First-principles data

Crystal & Symmetry & System & Functional & Remark & Result \\
\hline
InBa2O3Br & P4/nmm & -2% biaxial strain in the (001) plane & PBEsol+D3(BJ) & - & volume 18.9 Å³/atom \\
Al2GaInSb4 & Cm & - & MACE-MPA-0 (machine-learned potential) & - & lowest optical phonon at the zone centre (negative if imaginary) 41.46 cm⁻¹ \\
Ti4RuAlC2 & P-6m2 & - & PET-OMat-S (machine-learned potential) & - & energy of formation -0.66 eV/atom \\
ScGeSbTe4 & R3m & +1.5% biaxial strain in the (0001) plane & r2SCAN+rVV10 & - & energy relative to the unstrained cell 3.160 meV/atom; mean in-plane stress, positive in tension 1.116 GPa \\
KCsSe & R-3m & - & PBEsol & - & lowest optical phonon at the zone centre (negative if imaginary) 38.73 cm⁻¹; mean electronic relative permittivity 3.558; long-wavelength refractive index (mean over directions) 1.886; birefringence (extraordinary less ordinary index) -0.019 \\
rock-salt PbSe & Fm-3m & -1.2% uniaxial strain along [111] & N12 & - & energy relative to the unstrained cell 0.658 meV/atom; uniaxial stress, positive in tension -0.558 GPa \\
Sn2Cd2S3Se & Cm & on the lattice of Pb2Sn2S3Se & HISS & - & theoretical band gap 1.60 eV \\
In6N4PAs & P3m1 & - & HSE06 & - & theoretical band gap 0.00 eV \\
BaCa2I4Br2 & C2 & - & TASK & - & hole mass (harmonic mean over directions) 2.772 m_e \\
KCsS2 & Imm2 & - & PBEsol & - & lowest optical phonon at the zone centre (negative if imaginary) 72.74 cm⁻¹; mean electronic relative permittivity 3.114; long-wavelength refractive index (mean over directions) 1.765 \\
Ge3Bi2S6 & R3m & - & r2SCAN+rVV10 & - & volume 23.0 Å³/atom \\
Ni4Nb & I4/m & - & SCAN+rVV10 & - & density of states within about 0.2 eV of the Fermi level 1.146 states/eV per atom \\
MoV2Te6 & C2/m & -2.25% uniaxial strain along [010], other dimensions held & r2SCAN+D3(BJ) & - & density of states within about 0.2 eV of the Fermi level 0.375 states/eV per atom; energy relative to the unstrained cell 5.017 meV/atom; uniaxial stress, positive in tension -2.808 GPa \\
HgCdZnMgSe4 & I-4 & - & r2SCAN & - & hole mass (harmonic mean over directions) 0.274 m_e; highest zone-centre vibration of the computed cell 275.2 cm⁻¹; energy of mixing from Mg2CdHgSe4 and Zn2CdHgSe4 in the I-42m structure 0.976 meV/atom \\
Cu2KAs2 & I4/mmm & - & LDA & - & density of states within about 0.2 eV of the Fermi level 0.300 states/eV per atom \\
InHg2AgSe4 & I-42m & -2% biaxial strain in the (001) plane & rev-vdW-DF2 & without LO-TO splitting & top optical phonon 195 cm-1 \\